C12H6Li2O4 (P21/c), N on O's site, site 4e at 0.08 0.04 0.69 by HSE06 hybrid DFT => ε(0/−) − Ev 2.70 eV, Ec − ε(0/−) 0.57 eV
hafnium copper germanide (HfCuGe2) (P4/nmm), (001) facet, terminated by a half-occupied layer of Ge over Hf by r2SCAN meta-GGA => WF 4.88 eV
monoclinic ZrO2 (P21/c), Sc on Zr's site next to Si on Zr's site by HSE06 hybrid DFT (remark: some electrons of Sc_Zr–Si_Zr(-2) may be the host's own) => complex binding energy for (Sc_Zr–Si_Zr)²⁻ formed from Sc_Zr⁻ + Si_Zr⁻ (positive if bound) 0.14 eV
o-HfO2 (Pca21), Li-on-Hf substitution (Li_Hf) by r2SCAN with HSE06 band edges => E_ZPL (electron capture, initial charge -1) 4.32 eV, relaxation energy for electron capture in charge state -1 3.86 eV, average vibrational quantum for electron capture by a centre of charge -1 59 meV, lower bound on the HR factor for electron capture at charge -1 65.2, classical nonradiative multiphonon (NMP) barrier for electron capture in charge state -1 0.01 eV
Cs3B6H12Se4Br (P63mc), (10-10) facet, terminated by a half-occupied layer of H2Br2 over 2 H by r2SCAN meta-GGA => out-of-plane displacement of outer hydrogen atoms (positive away from the slab centre) 0.00 Å, out-of-plane displacement of outer bromine atoms (positive away from the slab centre) -0.33 Å
ThCl4 (I41/amd), interstitial H, in the growth that favours it most by r2SCAN+rVV10 with HSE06 band edges => formation energy for EF in the middle of the band gap 1.71 eV
MgHg3Se4 (P-43m), (210) surface, ending in half a plane of Hg over half a plane of Se, Mg (out of MgHg) and 2 Se and, on the other side, ending in Hg (out of MgHg) over half a plane of Se, half a plane of Hg and 2 Se by r2SCAN+rVV10 => average surface energy 0.35 J/m², isotropic part of the mean tensile surface stress 0.2 N/m
ordered Mg0.75Zn0.25S (P-43m), Mg self-interstitial (Mg_i) by r2SCAN with HSE06 band edges (remark: further charges may be stable) => ZPL (h⁺ capture at q = 0) 3.28 eV, Franck-Condon shift dFC for capture of a hole by a center of charge 0 1.23 eV, average phonon energy for hole capture in charge state 0 25 meV, lower-bound estimate of the Huang–Rhys parameter S for hole trapping in charge state 0 49.1, classical nonradiative hole-trapping barrier (defect charge 0 before capture) 0.86 eV, peak emission energy Eem for hole capture at charge 0 (if radiative) 2.06 eV